Calculated properties

Os (space group P63/mmc), under (0001)[1-100] shear, all other stress components relaxed by DFT (r2SCAN) -> strain normal to the plane (at 1.4% shear strain) 0.0 %, strain normal to the plane (at 3.5% shear strain) 0.1 %, strain normal to the plane (at 7% shear strain) 0.5 %, strain normal to the plane (at 10.5% shear strain) 1.0 %, strain normal to the plane (at 12.2% shear strain) 1.3 %, strain normal to the plane (at 14% shear strain) 1.6 %
BAs (space group F-43m), under (001)[100] shear, all other stress components relaxed by DFT (r2SCAN) -> strain normal to the plane (at 1.4% shear strain) 0.0 %, strain normal to the plane (at 3.5% shear strain) 0.1 %, strain normal to the plane (at 7% shear strain) 0.5 %, strain normal to the plane (at 10.5% shear strain) 1.0 %, strain normal to the plane (at 14% shear strain) 1.7 %, strain normal to the plane (at 17.5% shear strain) 2.5 %
GeTe (space group R3m), polar rhombohedral structure, shear on the (11-20) plane along [-1101], other stress components relaxed by DFT (r2SCAN) (remark: the structure may change to another form before the highest stress) -> strain normal to the plane (at 5.7% shear strain) 6.0 %, strain normal to the plane (at 6.1% shear strain) 6.0 %, strain normal to the plane (at 7% shear strain) 6.7 %, strain normal to the plane (at 8.8% shear strain) 7.8 %, strain normal to the plane (at 10.5% shear strain) 9.4 %, strain normal to the plane (at 11.3% shear strain) 10.3 %
Sn (space group I41/amd), white-tin-type structure, in shear on (010) along [001], other stresses relaxed by DFT (r2SCAN) -> strain normal to the plane (at 7.9% shear strain) -1.2 %, strain normal to the plane (at 8.8% shear strain) -2.2 %, strain normal to the plane (at 10.5% shear strain) -2.3 %